Calculated properties

Compound  Symmetry  Method  Mean density of states in a window of roughly ±0.2 eV centred on EF [states/eV per atom]
Sc3RhGa2  P4/mmm  optB88-vdW  0.498